With SevenNet-0+D3(BJ) (machine-learned potential), we obtain for the neutral V_Sb defect (6-fold site) in Bi2SbTe3 (space group P3m1) (36-atom cell, from the pure elements) a defect formation enthalpy ΔHf of 0.86 eV. With PBE, we obtain for the Zn_Pd defect (9-fold site) in YPdAl (space group P31m) (1 in 9) (remark: doubtful: it includes the strain energy of another functional's geometry) a substitution energy E_sub of 1.10 eV. Calculations on Ca2CdC3N6 (space group C2/m) with PBEsol yield a static dielectric constant of 9.5. With LAK, we obtain for the neutral V_Y defect in half-Heusler YPdSb (space group F-43m) (24-atom cell, from the pure elements) (remark: doubtful: it includes the strain energy of another functional's geometry) a defect formation enthalpy ΔHf of 3.90 eV. With PBEsol+D3, we obtain for the neutral V_In defect (site 4 of 8) in In8TeSSe6 (space group P3m1) (48-atom cell) (remark: doubtful) a net magnetic moment of the simulation cell (spin only) of 0.374 μ_B and a largest local magnetic moment (spin contribution) of 0.077 μ_B. With vdW-DF, we obtain for the (1 1 0) face of LuReNiAl (space group F-43m) (6.7 Å film) a calculated band gap of 0.00 eV. With PBEsol, we obtain for the (1 1 0) face of fluorite-type NiSi2 (7.7 Å film) a calculated band gap of 0.00 eV. Calculations on SrPbLa4O8 (space group Amm2) with PBEsol (remark: doubtful: it includes the strain energy of another functional's geometry) yield a formation energy per atom of -2.94 eV per atom. With PBE, we obtain for the Mn_Cu defect in InCu3O2 (space group R-3m) (1 in 12) an a of 5.957 angstrom, a cell length c of 9.844 angstrom, an avg. dopant–NN distance (2 neighbors) of 1.885 angstrom and a change in cell volume per atom of 0.654 %. With PET-OMat-S (machine-learned potential), we obtain for SnPbGe2Si20 (space group P1) a G_Hill of 50.31 GPa, an aggregate Young's modulus Y (VRH) of 123.7 GPa, an ω_max(Γ) of the simulation cell of 480.6 cm⁻¹, a mixing energy relative to SnGeSi10 and PbGeSi10 in the Cm structure of 0.219 meV per atom, a ν_VRH of 0.230 and a polycrystalline longitudinal sound velocity of 6.624 km/s. With PBE, we obtain for the neutral V_As defect in Al2PAs (space group R3m) (under +1.2% of biaxial strain in the (0001) plane ({111} on the underlying cubic axes), 52-atom cell) a net magnetic moment of the simulation cell (spin only) of 0.996 μ_B and a largest local magnetic moment (spin contribution) of 0.099 μ_B. With PBE+rVV10L, we obtain for the (0 0 1) face of ferrite (Fe) (9.9 Å film) a total magnetic moment per atom of 2.56 Bohr magnetons per atom.